DFT results

- GaFeMnNb (space group F-43m): r²SCAN mean Bader charge (Nb) 0.60 e, mean Bader charge (Mn) 0.07 e, mean Bader charge (Fe) -0.24 e, mean Bader charge (Ga) -0.43 e
- ordered InSe<sub>0.5</sub>S<sub>0.5</sub> (space group P3m1): r²SCAN+rVV10 mean Bader charge (In) 0.89 e, mean Bader charge (Se) -0.77 e, mean Bader charge (S) -1.01 e
- Rh<sub>3</sub>V<sub>2</sub>Mg (space group P4/mmm): r²SCAN mean Bader charge (Mg) 1.57 e, mean Bader charge (V) 1.17 e, mean Bader charge (Rh) -1.30 e
- BiIn<sub>2</sub> (space group Cmcm): r²SCAN+rVV10 mean Bader charge (In) 0.15 e, mean Bader charge (Bi) -0.30 e